Calculations on Eu2(AsO4)(CO3) in P-1 with DFT (r2SCAN) yield a computed band gap of 0.00 eV.
With hybrid DFT (HSE06), we obtain for Li3GdSb2 in P-3m1 a computed band gap of 0.19 eV.
With hybrid DFT (HSE06), we obtain for Y3Ag3Ge2Si in P-62m a computed band gap of 0.00 eV.
With hybrid DFT (HSE06), we obtain for Cs2ThI2Br4 in I4/mmm a computed band gap of 4.48 eV.